DFT-PBEsol run on BIn₃N₄ (R3̄m, No. 166) finished: frequency of the lowest Γ-point optical mode (negative values denote imaginary frequencies) = -598.8 cm⁻¹